First-principles data

[GGA-PBEsol] ZrTi2PdO (I4/mcm): elastic constant C33 = 284.6 GPa, elastic constant C44 = 41.15 GPa, Poisson's ratio (Hill average) = 0.350, longitudinal speed of sound in a polycrystal = 6.050 km/s, transverse speed of sound in a polycrystal = 2.908 km/s, elastic Debye temperature = 400.9 K
[rVV10] Te4As3PI4 (P3m1): elastic constant C33 = 36.04 GPa, elastic constant C44 = 13.85 GPa, highest zone-centre vibration of the computed cell = 239.3 cm⁻¹, energy of mixing from TeAsI and TePI in the P3m1 structure = -1.248 meV/atom, Poisson's ratio (Hill average) = 0.264